Computed values

Task: estimate the DFT-r2SCAN result for La2Al2SiGeO10 [C2].
Answer: m_e* 0.50 m₀

Task: estimate the PBEsol+DMFT result for tetragonal Ni₄Cu₃ [I4/mmm, tetragonal].
Answer: largest lasting magnetic moment of any d shell in the paramagnetic regime 0.287 μB, instantaneous d-shell moment (maximum over sites) 1.013 μB and ratio of the quasiparticle effective mass to the band mass 2.109

Q: What does DFT-PBEsol give for a (010) slab of Ag₅Cu (about 8 Å thick ({11-20} on the underlying hexagonal axes), with Cd for the outermost Ag)?
A: The computed band gap is 0.00 eV.

Q: What does DFT-HSE06 give for tetragonal ZnSnSb₂ (zinc tin antimonide) [I4̄2d, tetragonal]?
A: The enthalpy of formation is -0.13 eV per atom.

Task: estimate the DFT-PBEsol result for a neutral V_Mg center (8-fold site) in rhombohedral Mg₄Rh₂AuCu [R3̄m, rhombohedral] (32-atom cell, from the pure elements).
Answer: formation energy 2.38 eV

Task: estimate the DFT-PBEsol result for a Sn_Mg center in tetragonal Mg₂Pt₉Ag [P4/mmm, tetragonal] (1 in 8).
Answer: density of states N(E) averaged over approximately E_F ± 0.4 eV 0.758 states/eV per atom

Q: What does DFT-HSE06 give for monoclinic FeCo₄PdPt₅Cu [Pm, monoclinic] (remark: doubtful: the cell isn't fully relaxed)?
A: The density of states N(E) averaged over approximately E_F ± 0.4 eV is 0.269 states/eV per atom, the spin polarization ratio near the Fermi energy is -23.39 % and the maximum local spin moment is 3.645 μB.

Task: estimate the DFT-PBEsol result for Ga4AlBAs4Sb2 [Cm].
Answer: hole conductivity effective mass (directional harmonic mean) 0.088 m₀, arithmetic mean of the Voigt and Reuss shear moduli 43.57 GPa, Hill Young's modulus E_H 108.1 GPa, highest Γ-point phonon frequency of the simulation cell 538.0 1/cm, energy relative to the composition-weighted average of Ga₂BAs₂Sb and Ga₂AlAs₂Sb in their Imm2 forms 17.61 meV per atom and Poisson's ratio (Voigt–Reuss–Hill average) 0.241